Calculated properties

When Ga on Al's site near the interface of amorphous Al2O3 on amorphous InGa3Zn2O8 (0.3 Å into the amorphous Al2O3 from interface 2, at a site bonded to 4 O) is calculated with HISS (remark: one site in one model; a metastable level in HSE06; involves a charge at which the stack's own anions bond to each other; the same calculation in HSE06 missed its lab check), the (+2/+1) charge transition level above the a-InGa3Zn2O8 VBM is 1.96 eV. We ran HSE06 on r2SCAN geometries on a Ga atom (bonded to 5 O and 1 H; to 5 O without the defect; 1.80 Å from the defect) at interstitial H (charge -1; as H on metal; nearest metals Zn at 1.7 Å, Ga at 1.8 Å, Zn at 3.1 Å, Zn at 3.2 Å and Ga at 3.2 Å) in amorphous Ga-Zn oxide (Ga:Zn = 1:1) (remark: such values missed their lab check; a learned potential made the glass; usually not the lowest form at this charge) and found that its gallium-71 quadrupolar coupling C_Q is -12.6 MHz. When the reaction Si-O + CH3OH → Si-OCH3 + H-O of one molecule with one Si-O bond in B/P co-doped amorphous silica (3 B and 2 P per 14 Si, Si28B6P4O75 supercell) (lowest value found among bonds of this type) is calculated with r2SCAN on r2SCAN+rVV10 geometries (remark: the same calculation in r2SCAN+rVV10 missed its lab check on reaction energies; the glass is a bond-switching model), the E(product) − E(empty glass) − E(free molecule) is -0.35 eV. When a free-standing [10-10] nanowire (d = 1.05 nm) of Re [P63/mmc, No. 194] (28 atoms/cell) is calculated with DFT-r2SCAN (remark: magnetic here, unlike the bulk, perhaps spuriously; functionals differ widely on its moments), the density of states at the Fermi level is 0.834 states/(eV atom). When the metal atom (of those within 4 Å) whose 1s level changes most at interstitial H (charge +1) in amorphous InGaZnO4 of low density (4.75 g/cm³) is calculated with r2SCAN ΔSCF (remark: not checked against measurements; a learned potential made the glass; some sites aren't minima in HSE06; some sites include a lasting rearrangement of the glass), the 1σ of the Zn 2p CLS (N = 12 sites with Zn as that atom) is 0.31 eV. We ran optB86b-vdW on r2SCAN geometries on aluminum at the silicon position in NbSi2 [P6222, No. 180] (element-rich limits at μ_i = μ_i(pure element) or where a vacancy formation energy reaches zero, other compounds neglected) (remark: not checked against measurements) and found that its heat of solution of bulk aluminum at the Nb-rich limit is -0.59 eV and its heat of solution of bulk aluminum at the Si-rich limit is 0.21 eV. We ran DFT-HSE06 on the tin vacancy next to niobium at the tin position in rutile SnO2 (charge -2, spin 1/2, about C1 symmetry, nucleus: O with 3 Sn at 2.07 to 2.08 Å, 2.62 Å from the atom with the most spin) and found that its PAW-sphere p spin population of the atom is 0.058 electrons. We ran harmonic transition-state theory on optB88-vdW//rev-vdW-DF2 on the surface dissociation step CH3CHCCHCCHCH* + * → CH3CCCHCCHCH* + H* on Co/Si-terminated CoSi2(110) (remark: the same calculation in rev-vdW-DF2 missed its lab check on barriers) and found that its decadic logarithm of the forward rate coefficient in s⁻¹ at 200 °C is 0.6, its decadic logarithm of the forward rate coefficient in s⁻¹ at 300 °C is 2.7, its decadic logarithm of the forward rate coefficient in s⁻¹ at 400 °C is 4.3 and its log10 of the backward rate constant in site⁻¹ s⁻¹ at 300 °C and unit coverages is 8.2. We ran DFT-HSE06 on an O vacancy with added Cl near the interface of amorphous La2O3 on amorphous SiO2 (1.8 Å into the amorphous La2O3 from interface 1) (remark: one site in one model; the glass itself may hold the carrier; includes a wider rearrangement of the stack; this method missed its lab check) and found that its (+1/0) charge transition level above the a-La2O3 VBM is 4.50 eV and its (0/-1) charge transition level above the a-La2O3 VBM is 4.51 eV. When the band of the symmetric Mo-Cl stretch of Cl bonded to Mo (one mode per cell) at the reacting site before the step O-MoCl4* + BEt3 → O-MoEtCl3* + BEt2Cl (earlier: MoCl5 binds at O-H and loses Cl as HCl) on (101)-oriented alpha-cristobalite SiO2 with 4.9 Q3 Si-OH surface sites per nm² (A_cell = 1.6 nm²) is calculated with r2SCAN+rVV10 (remark: such values missed their lab check in r2SCAN+rVV10; less sure, as it couples to atoms that were held), the harmonic normal-mode frequency is 401 cm-1 and the ν̃_harm with H replaced by ²H is 402 cm-1. When an O atom (bonded to 1 Ga and 3 Zn; 3.78 Å from the defect) at an O vacancy holding one H (charge -1; as H on metal; the missing O was bonded to 1 Ga and 3 Zn; nearest metals Ga at 1.6 Å, Zn at 1.8 Å, Zn at 2.1 Å, Zn at 2.7 Å and Ga at 3.2 Å) in a-GaZnO (Ga:Zn = 1:5) is calculated with DFT-r2SCAN (remark: such values missed their lab check; a learned potential made the glass; metals trap two of the electrons, and in HSE06 such forms are almost never as stable as charge +1), the C_Q(¹⁷O) is 1.25 MHz and the quadrupolar asymmetry parameter η_Q is 0.69. We ran r2SCAN+rVV10 on OH adsorbed on fluorinated α-Al2O3(1-102), with 8.2 terminal F and 8.2 bridging F per nm² (coverage 0.82 per nm², intact) (remark: not checked against measurements; the gap nearly closes, so it's sensitive to the cell and method; the surface is metastable, as it has a lower form; a bond of the surface opens) and found that its adsorption energy E_ads (negative = exothermic) is -1.68 eV. When gaseous Al(NEt2)3 (name: tris(diethylamido)aluminium) is calculated with G0W0@ωB97X-D3(BJ)//ωB97X-D3(BJ), the binding energy of occupied level 1, counted from the highest, with levels of like energy grouped is 7.9 eV. We ran harmonic transition-state theory on RPBE//rev-vdW-DF2 on SiCl4* → SiCl3* + Cl* on the Si-terminated C54 TiSi2(111) surface with 10.3 Cl/nm² preadsorbed (lateral cell area: 1.36 nm²) (remark: the surface itself rearranges; the layer rearranges into a lower form than its reference; an adsorbed state may be short-lived; the layer has a lower arrangement that the search missed; the barrier may be too high, as the path starts above the reactants' lowest state; counts from the reactant's rearranged layer; the top may be too high, as its layer is in a higher form than the reactant's; may include a further rebuilding of the surface; the barrier may be too low, as DFT didn't follow the whole path; may be too fast, as any rise to the separated fragments isn't counted; the reactant is unbound in this method, so this means little) and found that its decadic logarithm of the forward rate coefficient in s⁻¹ at 200 °C is -15.3, its decadic logarithm of the forward rate coefficient in s⁻¹ at 300 °C is -10.4 and its decadic logarithm of the forward rate coefficient in s⁻¹ at 400 °C is -6.9. We ran DFT-HSE06 on zinc at the gallium position next to magnesium at the gallium position in hexagonal GaN (charge -1, spin 1/2, about C1 symmetry, nucleus: N with 2 Ga at 1.92 to 1.93 Å, 1 Zn at 2.06 Å and 1 Mg at 2.10 Å, with the most spin) and found that its ¹⁴N principal hyperfine coupling constant (smallest in magnitude) is -9.56 MHz, its principal component of A(¹⁴N) with the second-largest magnitude is -9.64 MHz, its largest-magnitude principal value of the ¹⁴N hyperfine tensor is 79.0 MHz and its core spin-polarisation contribution to the ¹⁴N Fermi contact term is -30.0 MHz. When a parallel bilayer of H-WTe2 on SnS2 midway between AbC AbA and AbC BcB stacking (sites lettered from the bottom, anions in capitals, strained to a common lattice) is calculated with optB86b-vdW (remark: not checked against measurements; rough, as the gap is nearly or fully closed), the potential step (top vacuum minus bottom vacuum) is 378.7 mV. When the aqueous cleavage of the B-O bond of B(OH)2-OPO(OH)2 (a cluster model of borophosphosilicate glass) by H3PO4 (associative attack at 1 molar etchant, with 3 more water molecules included explicitly) is calculated with ωB97M-V/SMD//B3LYP-D4 (remark: this method missed its lab check), the ΔG of the reactant complex vs. separated reactants (25 °C) is 3.9 kJ mol⁻¹, the free energy of TS1 with respect to the isolated reactants at 25 °C (B–O formation with 2 H transfers) is 17.0 kJ mol⁻¹, the ΔG for forming the first intermediate, an adduct, from the separate reactants at 25 °C is -8.4 kJ mol⁻¹, the Gibbs free energy of the second transition state (H transfer) relative to the separated reactants at 25 °C is -3.2 kJ mol⁻¹, the Gibbs free energy change from the separated reactants to the second intermediate, an adduct, at 25 °C is -6.3 kJ mol⁻¹ and the ΔG‡ for B-O cleavage with H transfer via TS3 measured from the separated reactants at 25 °C is 11.3 kJ mol⁻¹. We ran r2SCAN+rVV10 on the etch step *RuF3 + *F → RuF4(g) (the Ru is an adatom, and takes F from the terrace) on Ru(10-10) with 1.1 F/nm² on the terrace (A = 0.92 nm² per surface cell) (remark: r2SCAN+rVV10's magnetism here may be an artefact; the initial surface has a lower form; the open-shell product is less sure) and found that its ΔZPE of reaction with the products at infinite separation is 0.00 eV. We ran r2SCAN with semicore states on a Zn atom (bonded to 4 O at 1.94 to 2.01 Å) in amorphous multicomponent oxide with In, Ga and Zn cations in a mole ratio of 5:1:6 (defect-free quenched configuration #7) (remark: such values missed their lab check; a learned potential made the glass) and found that its C_Q(⁶⁷Zn) is -11.6 MHz. We ran r2SCAN+rVV10//rev-vdW-DF2 on the reaction SiBr3Cl* → SiBr3* + Cl* on Si-terminated ZrSi2(021) (axes c < a < b) (remark: the same calculation in rev-vdW-DF2 missed its lab check; DFT didn't follow the whole path) and found that its forward barrier E_a,fwd, referenced to the adsorbed reactant is 0.28 eV and its apparent activation energy relative to the gas-phase reactant is -0.21 eV. When Nb on Hf's site next to Sc on Hf's site in monoclinic HfO2 [P21/c] (charge -1, spin 1/2, about C1 symmetry, nucleus: Nb with 7 O at 1.96 to 2.28 Å, part of the defect and with the most spin) is calculated with DFT-HSE06, the net unpaired spin inside the atomic Voronoi polyhedron is 0.776 electrons, the s contribution to the site's PAW-sphere spin magnetisation is 0.006 electrons, the PAW-sphere p spin population of the atom is 0.007 electrons and the d contribution to the site's PAW-sphere spin magnetisation is 0.758 electrons. We ran PBEsol on HSE06 geometries on the hydrogen interstitial next to magnesium at the gallium position in zinc-blende GaAs [F-43m, No. 216] (charge -1, spin 1/2, about Cs symmetry, nucleus: Ga with 4 As at 2.46 to 2.57 Å, 4.21 Å from the atom with the most spin) (remark: this charge is never the stable one; not fully relaxed) and found that its net unpaired spin inside the atomic Voronoi polyhedron is 0.159 electrons. We ran B3LYP-D4/C-PCM on the second intermediate in the aqueous cleavage of the Si-N bond of Si(OSiH3)(NH2)2-NHSiH3 (a cluster model of silicon oxynitride) by water (helped by NH3) (3 further explicit waters, etchant at 1 mol/L, associative path; at this point: adduct) and found that its Si–N(leaving group) distance is 1.751 Å. We ran DFT-HSE06 on a missing aluminum atom near the interface of Al0.5Ga0.5N coherently grown on GaN(0001) (Al0.5Ga0.5N side of interface 2, which is the N-polar (000-1) face of GaN, 6.0 Å in, 4 N nearest neighbours) (remark: one site in one model; the defect moves or rebonds away from this site; not converged with the cell's size; this method missed its lab check; includes rebonding) and found that its configuration-coordinate difference ΔQ between the +3 and 0 charge states is 11.5 amu^½ Å.